First-principles data

Calculations on a Cl atom (bonded to 3 Rh of the surface) of reacted WCl6 (split into Cl5W (on Rh) and Cl (on Rh)) on clean Rh(111) (1.01 nm⁻² coverage) with r2SCAN+rVV10 (remark: other products may be lower) yield a shortest Cl–Rh bond length to the surface of 2.42 Å, a d_max(Cl–Rh) to the surface of 2.45 Å and a Δz above the uppermost heavy atom of the adsorbate-free surface of 1.9 Å.
Calculations on a parallel bilayer of WSi2N4 in AbBcBbA BcCaCcB stacking (sites lettered from the bottom, anions in capitals, in an applied vertical field D/ε0, positive upward, atoms held fixed, steps are vacuum above minus below, without the applied field's own drop) with LDA (remark: not checked against measurements) yield a potential step under an external out-of-plane electric field of 2 V/nm of 3228.8 mV.
Calculations on AuIn2 [Fm-3m] with r²SCAN (remark: not checked against measurements) yield a S_F, summed over both spins of 27.5 Å⁻², an average Fermi velocity of 13.0 ×10⁵ m/s and a density of states at the Fermi level of 0.332 states/(eV atom).
Calculations on oxygen interstitial in melt-quenched amorphous InGaZnO4 (3 K/ps) (site forming a peroxide in charge state 0, one O bonded to Ga (1.98 Å) and In (2.13 Å), the other to Zn (2.01 Å) and In (2.23 Å)) with r²SCAN (remark: a learned potential made the glass; not checked against measurements, and a related check on crystals missed; a single hole may be bound too weakly; one site in one model) yield an effective U parameter (correlation energy) of 0.05 eV.